Simulation summary

| Compound | Space group | Case | Method | Remark | Result |
|---|---|---|---|---|---|
| Sn₂InAu₄ | Pbam, #55 | - | DFT-HSE06 | doubtful | density of states within about 0.4 eV of the Fermi level 0.271 states/eV per atom |
| Pd₉Ti₂Y | P4/mmm, #123 | neutral yttrium-on-palladium antisite defect (site 3 of 4), 24-atom cell | rev-vdW-DF2 | - | density of states within about 0.4 eV of the Fermi level 0.466 states/eV per atom |
| Sc4RhNi2Zn | R-3m | In substituting for Zn, 1 in 4 | r2SCAN+rVV10+SOC | - | density of states within about 0.4 eV of the Fermi level 0.617 states/eV per atom |
| Ca2LaIn9 | P4/mmm | Hg substituting for In (site 4 of 4), 1 in 18 | vdW-DF-C09 | - | density of states within about 0.4 eV of the Fermi level 0.506 states/eV per atom |
| CoRh₂Hf₃ | P4/mmm, #123 | iridium on the rhodium site, 25% Ir | DFT-r2SCAN | - | density of states within about 0.4 eV of the Fermi level 0.651 states/eV per atom; spin polarisation near the Fermi level 9.43 %; net spin moment of the cell 3.33 μB; largest spin moment on one atom 1.541 μB |
| PtV₃Zr₂ | P6₃/mmc, #194 | - | HSE12 | - | density of states within about 0.4 eV of the Fermi level 0.496 states/eV per atom |
| Cu₂Ca₃O₅ | Immm, #71 | - | DFT (LDA) | - | density of states within about 0.4 eV of the Fermi level 0.185 states/eV per atom |
| Mo₂Ti₂C₃ | R3̄m, #166 | neutral titanium monovacancy, 28-atom cell | DFT-HSE06 | - | density of states within about 0.4 eV of the Fermi level 0.242 states/eV per atom |
| Al₅N₄As | Cm, #8 | neutral aluminum monovacancy (next to 3 N), 30-atom cell | r2SCAN+SOC | - | density of states within about 0.4 eV of the Fermi level 0.196 states/eV per atom |
| Cu₂CaP₂ | I4/mmm, #139 | neutral calcium monovacancy, 25-atom cell | DFT (LDA) | - | density of states within about 0.4 eV of the Fermi level 0.198 states/eV per atom |
| Ni₇Pt₃Fe₄ | P4/mmm, #123 | cobalt on the iron site (site 2 of 2), 25% Co | optB86b-vdW | - | density of states within about 0.4 eV of the Fermi level 1.228 states/eV per atom; spin polarisation near the Fermi level -45.64 %; net spin moment of the cell 14.7 μB; largest spin moment on one atom 2.648 μB |
| gamma-MoC | P-6m2 | Mg substituting for Mo, 1 in 18 | DFT-HSE06 | - | density of states within about 0.4 eV of the Fermi level 0.206 states/eV per atom |
| A15 AuNb₃ | - | antimony on the niobium site, 8.33% Sb | DFT-PBEsol | - | density of states within about 0.4 eV of the Fermi level 0.961 states/eV per atom |
| Ti₈N₄O | P4̄m2, #115 | neutral titanium monovacancy (next to 3 N), 26-atom cell | DFT-HSE06 | - | density of states within about 0.4 eV of the Fermi level 0.413 states/eV per atom |
| BiCu₆O₈ | Fm3̄m, #225 | neutral oxygen self-interstitial, 30-atom cell | DFT-r2SCAN | - | density of states within about 0.4 eV of the Fermi level 0.591 states/eV per atom |
| Rh₈ReNb₇ | I4/mmm, #139 | middle pair | DFT-PBEsol | - | density of states within about 0.4 eV of the Fermi level 0.768 states/eV per atom |
| SnIn₄Ni₁₅ | P4/mmm, #123 | gallium on the indium site (site 2 of 2), 12.5% Ga | DFT-PBEsol | - | density of states within about 0.4 eV of the Fermi level 1.094 states/eV per atom; spin polarisation near the Fermi level -22.85 %; net spin moment of the cell 5.589 μB; largest spin moment on one atom 0.305 μB |
| Y2Pd4CuGa3 | P-4m2 | neutral Cu-on-Ga antisite (5-fold site), 40-atom cell | DFT-PBEsol | - | density of states within about 0.4 eV of the Fermi level 0.504 states/eV per atom |
| Sc₂PBi | R3m, #160 | neutral bismuth self-interstitial, 28-atom cell | N12 | - | density of states within about 0.4 eV of the Fermi level 0.521 states/eV per atom |
| ScHf3Te8 | C2/m | - | rVV10 | - | density of states within about 0.4 eV of the Fermi level 0.291 states/eV per atom |
| Heusler SnNi₂Nb | - | - | optPBE-vdW | - | density of states within about 0.4 eV of the Fermi level 0.722 states/eV per atom |
| VSi₂ | P3₂12, #153 | lead on the vanadium site, 1 in 9 | DFT-HSE06 | - | density of states within about 0.4 eV of the Fermi level 0.313 states/eV per atom |
| PtLa₂Se | R3̄m, #166 | - | OFR2 | - | density of states within about 0.4 eV of the Fermi level 0.745 states/eV per atom |
| ordered W₀.₅Mo₀.₅GeSi | Amm2, #38 | - | r2SCAN+SOC | - | density of states within about 0.4 eV of the Fermi level 0.147 states/eV per atom |